Computed values

We ran PBE on Ge3 Si1 [P3m1] (-1.2% uniaxial strain parallel to [1-100]) and found that its strain energy Es is 1.258 meV per atom and its uniaxial tensile stress (negative in compression) is -1.542 GPa.

We ran PET-MAD-S 1.6 (machine-learned potential) on rhombohedral LaAlO3 [R-3c] (-2% biaxial strain in the (0001) plane) (remark: doubtful) and found that its strain energy Es is 12.32 meV per atom and its ⟨σ∥⟩ (tension positive) is -9.497 GPa.

We ran PBEsol on a sheet of SbInSe2Te (+1% biaxial strain in its plane) and found that its strain energy Es is 1.494 meV per atom and its mean in-plane stress (σxx + σyy)/2 (negative in compression) is 0.836 N/m.

When Ba2 La1 Nb1 O6 [C2/m] (+1.5% uniaxial strain parallel to [001]) is calculated with PBE, the strain energy Es is 1.650 meV per atom and the uniaxial tensile stress (negative in compression) is 2.227 GPa.

When Cd1 S2 Zn1 [P-4m2] (+1% uniaxial strain parallel to [110]) is calculated with PET-OMat-S (machine-learned potential), the strain energy Es is 0.336 meV per atom and the uniaxial tensile stress (negative in compression) is 0.450 GPa.

When Al1 As3 Ga1 In2 P1 [Cm] (ε_biax = +2.4% in the (001) plane) is calculated with PET-OMat-S (machine-learned potential), the strain energy Es is 9.354 meV per atom and the ⟨σ∥⟩ (tension positive) is 2.374 GPa.

When Cu2 S4 Sn1 Tl2 [Ibam] (ε_biax = +1.2% in the (100) plane) is calculated with PBEsol, the strain energy Es is 0.562 meV per atom and the ⟨σ∥⟩ (tension positive) is 0.409 GPa.

When ScInGa2O6 [R3] (+3% shear strain between [1-100] and [11-20]) is calculated with PBEsol, the strain energy Es is 2.433 meV per atom and the shearing stress is 2.392 GPa.

We ran PBEsol on hexagonal ZnTe [P63mc] (under uniaxial strain of -3% in the [0001] direction, other dimensions fixed) and found that its strain energy Es is 9.687 meV per atom.

We ran PET-OMat-S (machine-learned potential) on Si6CGe5 [P3m1] (+0.8% biaxial strain in the (0001) plane) and found that its strain energy Es is 1.346 meV per atom and its ⟨σ∥⟩ (tension positive) is 1.361 GPa.

When a two-dimensional (2D) nanosheet of Br1 P1 Zn2 (uniaxial ε = -1.5% along the shortest lattice translation) is calculated with PET-OMAD-S (machine-learned potential), the strain energy Es is 1.251 meV per atom and the σ2D (uniaxial, tensile positive) is -0.774 N/m.

When Ge7 Si3 [R3m] (ε_biax = +1.5% in the (0001) plane) is calculated with PBEsol, the strain energy Es is 5.204 meV per atom and the ⟨σ∥⟩ (tension positive) is 2.521 GPa.

When BiNbTe4 [Imma] (+1% biaxial strain in the (010) plane) is calculated with PET-OMAD-S (machine-learned potential), the strain energy Es is 0.281 meV per atom and the ⟨σ∥⟩ (tension positive) is 0.226 GPa.

When Co1 Ni1 Ru1 Si6 [P3m1] (ε_biax = -0.75% in the (0001) plane) is calculated with LDA (remark: doubtful), the strain energy Es is 1.593 meV per atom and the ⟨σ∥⟩ (tension positive) is -2.101 GPa.

When Au3 Co2 In3 [P3m1] (-3% uniaxial strain parallel to [0001]) is calculated with LDA (remark: doubtful), the strain energy Es is 1.754 meV per atom.

We ran PET-OMat-S (machine-learned potential) on B4 Co1 Fe3 [Pm] (under uniaxial strain of +2% in the [001] direction, other dimensions fixed) and found that its strain energy Es is 3.498 meV per atom and its uniaxial tensile stress (negative in compression) is 6.929 GPa.

We ran PBE on Ge1 O6 Si2 [C2] (+1% uniaxial strain parallel to [010]) and found that its strain energy Es is 0.150 meV per atom and its uniaxial tensile stress (negative in compression) is 0.690 GPa.

When B2 ScRu [Pm-3m] (under biaxial strain of +1.5% in the (001) plane, other dimensions fixed) is calculated with CHGNet 0.3.0 (machine-learned potential), the strain energy Es is 8.405 meV per atom and the ⟨σ∥⟩ (tension positive) is 4.897 GPa.

We ran PET-OMat-S+D3(BJ) (machine-learned potential) on Cu1 H3 K1 [I4/mcm] (-1.2% uniaxial strain parallel to [110]) and found that its strain energy Es is 0.086 meV per atom and its uniaxial tensile stress (negative in compression) is -0.226 GPa.

We ran PET-OMat-S (machine-learned potential) on Ga1 N1 (ε_biax = -1% in the (0001) plane) and found that its strain energy Es is 3.085 meV per atom and its ⟨σ∥⟩ (tension positive) is -4.226 GPa.

We ran AM05 on Li6SiWTe8 [P-42m] (+1.6% biaxial strain in the (001) plane) and found that its strain energy Es is 0.905 meV per atom and its ⟨σ∥⟩ (tension positive) is 0.251 GPa.

When Nb1 O8 Ta1 Y2 [C2] (under uniaxial strain of +2.4% in the [100] direction, other dimensions fixed) is calculated with MACE-MPA-0 (machine-learned potential), the strain energy Es is 4.956 meV per atom and the uniaxial tensile stress (negative in compression) is 4.904 GPa.

We ran PET-OMat-S (machine-learned potential) on a two-dimensional (2D) nanosheet of Br3 Cl3 Ti2 (in-plane εxx = εyy = +1%) and found that its strain energy Es is 0.594 meV per atom and its mean in-plane stress (σxx + σyy)/2 (negative in compression) is 0.213 N/m.

We ran PBE+D3(BJ) on gamma-In2S3 [P-3m1] (+2% biaxial strain in the (0001) plane, other dimensions held) and found that its strain energy Es is 7.950 meV per atom and its ⟨σ∥⟩ (tension positive) is 2.793 GPa.